r²SCAN+rVV10 gives tetragonal LaSb2Se [P4/nmm, No. 129] a theoretical band gap of 0.00 eV.